| Formula | Symmetry | Case | Functional | Remark | Result |
|---|---|---|---|---|---|
| Ti5MoSi4 | P4/m | - | r2SCAN | - | DOS within ~0.4 eV of E_F 0.518 states/eV per atom |
| Pd9Ni2Te | P4/mmm | neutral Pd vacancy (site 4 of 4), 24-atom cell | PBEsol | - | DOS within ~0.4 eV of E_F 1.341 states/eV per atom; spin polarization near the Fermi level -31.39 %; largest local magnetic moment (spin contribution) 0.755 μ_B |
| inverse Heusler Mn2CoSi | F-43m | - | LDA | - | DOS within ~0.4 eV of E_F 0.802 states/eV per atom; spin polarization near the Fermi level 51.04 %; largest local magnetic moment (spin contribution) 2.227 μ_B; magnetocrystalline anisotropy energy (positive for an easy axis) 0.000 meV per atom; magnetocrystalline anisotropy constant K (K > 0 for an easy axis) 0.000 MJ/m³; orbital magnetic moment of the most magnetic element 0.016 μ_B |
| V6FeIr | Pm-3 | Mn dopant on a Fe site, substituted fraction x = 1/4 | r2SCAN-L | - | DOS within ~0.4 eV of E_F 0.804 states/eV per atom |
| ScNi4Ga | F-43m | neutral Ga vacancy, 24-atom cell | PBEsol | - | DOS within ~0.4 eV of E_F 0.788 states/eV per atom |
| BaMg9Al3 | C2/m | Ag substituting for Mg (10-fold site), 1 in 36 | r2SCAN | doubtful | DOS within ~0.4 eV of E_F 0.386 states/eV per atom |
| Ca2Pd3Au | R-3m | neutral missing Ca atom, supercell size: 24 atoms | rMS-RPBEl | - | DOS within ~0.4 eV of E_F 0.449 states/eV per atom |
| Co3Pd2 | P-6m2 | Ir dopant on a Co site (site 2 of 4), doped with 16.7% iridium | PBEsol | - | DOS within ~0.4 eV of E_F 1.194 states/eV per atom; spin polarization near the Fermi level -33.34 %; net μ_spin per cell 9.283 μ_B; largest local magnetic moment (spin contribution) 1.843 μ_B |